{"compound": "B2NP", "space_group": "R3m", "system": "(11-20) slab, 4.3 Å film", "method": "DFT (PBE)", "remark": "doubtful: it includes the strain energy of another functional's geometry", "E_surf [J m-2]": 0.8}
{"compound": "C54 TiSi2", "system": "(001) slab, 8.5 Å film", "method": "DFT (PBEsol)", "E_surf [J m-2]": 2.1}
{"compound": "TiZrN2", "space_group": "P4/mmm", "system": "(110) surface, 6.6 Å film", "method": "DFT (PBEsol)", "E_surf [J m-2]": 1.5}
{"compound": "K2WCl6", "space_group": "Fm-3m", "system": "(111) surface, 5.8 Å film", "method": "PET-OMat-S (machine-learned potential)", "E_surf [J m-2]": 0.0}
{"compound": "VKSe2", "space_group": "C2/c", "system": "(001) slab, 7.8 Å film", "method": "DFT (PBEsol)", "E_surf [J m-2]": 0.8}
{"compound": "InNi2Zr2", "space_group": "P4/mbm", "system": "(100) slab, 10.7 Å film", "method": "MACE-MPA-0 (machine-learned potential)", "E_surf [J m-2]": 1.7}
{"compound": "In5P3Sb2", "space_group": "R3m", "system": "(11-20) surface, 6.5 Å film", "method": "DFT (PBEsol)", "E_surf [J m-2]": 0.5}
{"compound": "GaInPAs", "space_group": "R3m", "system": "(11-20) slab, 8.3 Å film", "method": "DFT (PBE)", "E_surf [J m-2]": 0.5}
{"compound": "hexagonal MoP", "system": "(11-20) slab, 11.2 Å film", "method": "DFT (PBEsol)", "E_surf [J m-2]": 2.7}
{"compound": "wurtzite BP", "space_group": "P63mc", "system": "(10-10) slab, 8.3 Å film", "method": "PET-OMAD-S (machine-learned potential)", "E_surf [J m-2]": 1.7}
{"compound": "SnAuIn3", "space_group": "Cm", "system": "(010) slab, 3.5 Å film", "method": "MACE-MPA-0 (machine-learned potential)", "E_surf [J m-2]": 0.4}
{"compound": "BiSb", "space_group": "R3m", "system": "(11-20) slab, 6.6 Å film", "method": "PBE+D3(BJ)", "remark": "doubtful: it includes the strain energy of another functional's geometry", "E_surf [J m-2]": 0.7}